DFT results

compound & symmetry & method & remark & mixing enthalpy with respect to F-43m SrAg5 and F-43m SrCu5 [meV atom⁻¹] \\
\hline
SrCu4Ag & R3m & HSE & doubtful & 16.17 \\